AuMgBa2, thin film exposing the (110) face, about 8 Å thick (on the ordered crystal's own axes) / hybrid DFT (HSE06) / electron work function 2.40 eV
Zn2Pd2Ca (100) surface (space group I4/mmm), 4.1 Å film / DFT (r2SCAN) / electron work function 3.87 eV
Zn2Ni3Mn (10-10) surface (space group P-3m1), 7.0 Å film / DFT (r2SCAN) / electron work function 4.37 eV
Al2Au2Zr (100) surface (space group P4/nmm), 8.1 Å film / DFT-PBEsol / electron work function 4.51 eV
AlZnCuPd, thin film exposing the (110) face, about 11 Å thick / DFT (r2SCAN) / electron work function 4.83 eV
Co5NbSc4 (101) surface (space group P4/mmm), 12.1 Å film / DFT (r2SCAN) / electron work function 3.62 eV
TiNi2Ga (space group P4/mmm), (110) surface, 4.3 Å film / hybrid DFT (HSE06) / electron work function 4.32 eV
Cu2CaBaSi2 (11-20) surface (space group P-3m1), 4.1 Å film / DFT-PBEsol / electron work function 3.20 eV
MoCu2Cl6 (space group R3), ultrathin sheet, 2 layers / DFT (r2SCAN) / electron work function 6.02 eV
Ni2YSiP (100) surface (space group I4mm), 7.7 Å film / vdW-DF-cx / electron work function 3.93 eV
In2Ti6N (111) surface (space group Fm-3m), 19.1 Å film / vdW-DF-cx / electron work function 4.16 eV
NiHfGe (10-10) surface (space group P63mc), 10.6 Å film / DFT-PBEsol / electron work function 4.92 eV
Pt2Fe3 (101) surface (space group I4/mmm), 7.9 Å film / DFT (r2SCAN) / electron work function 4.54 eV
Ag2Au8Cr (001) surface (space group P-1), 7.6 Å film / DFT (r2SCAN) (remark: not the ground state) / electron work function 4.75 eV
AlIn2NiIr2Ti3 (010) surface (space group Amm2), 19.0 Å film / HSE12 / electron work function 4.29 eV
Bi3La7N2 (100) surface (space group Cmmm), 7.7 Å film / BEEF-vdW / electron work function 2.96 eV
MoZrN2 (010) surface (space group Pnma), 6.1 Å film / DFT (r2SCAN) / electron work function 3.67 eV
CuPt2Hf, thin film exposing the (100) face, about 8 Å thick ({110} on the underlying tetragonal axes) / hybrid DFT (HSE06) / electron work function 4.51 eV
Ni2YGe (10-10) surface (space group P63/mmc), 7.0 Å film / DFT (r2SCAN) / electron work function 3.37 eV
Cu2USi2 (100) surface (space group I4/mmm), 3.9 Å film / hybrid DFT (HSE06) / electron work function 4.12 eV
Au2AgZn (space group R-3m), (10-10) surface, 8.4 Å film / hybrid DFT (HSE06) (remark: doubtful: the cells may differ in a second way, such as a distortion that only some of them made, so their differences needn't come from the stated change) / electron work function 4.51 eV
Sn2Ga2In3 (110) surface (space group C2/m), 9.1 Å film / hybrid DFT (HSE06) (remark: doubtful) / electron work function 3.90 eV
Sr6Sb3O2, (101) film, about 15 Å thick (on the ordered crystal's own axes), with C for the outermost O / vdW-DF2 (remark: doubtful) / electron work function 2.97 eV
Pt2TiZrSi2 (010) surface (space group Pmc21), 22.3 Å film / hybrid DFT (HSE06) / electron work function 3.79 eV
Fe2CoNi (space group R3m), (11-20) surface, 4.9 Å film / DFT (r2SCAN) (remark: doubtful: the cells may differ in a second way, such as a distortion that only some of them made, so their differences needn't come from the stated change) / electron work function 4.19 eV
BiGa3 (0001) surface (space group P63/mmc), 11.5 Å film / DFT (r2SCAN) / electron work function 4.24 eV
Zn2Ta3N (001) surface (space group P4132), 3.5 Å film / DFT-PBEsol (remark: doubtful: the k-mesh, or the interpolation on it, may be too coarse) / electron work function 4.09 eV
Co2RhSc3Ge3 (010) surface (space group Amm2), 11.0 Å film / hybrid DFT (HSE06) / electron work function 3.45 eV
Pd3Ta (100) surface (space group Pmmn), 11.3 Å film / r2SCAN+SOC / electron work function 4.81 eV
Ti2TaMn3 (space group P4/mmm), (110) surface, 8.4 Å film / DFT-PBEsol (remark: doubtful) / electron work function 4.69 eV
HfAuIn (space group P-6m2), (11-20) surface, 9.3 Å film / DFT-PBEsol / electron work function 4.48 eV
ZnAuMg6 (100) surface (space group I4/mmm), 9.1 Å film / DFT-PBEsol (remark: doubtful) / electron work function 3.90 eV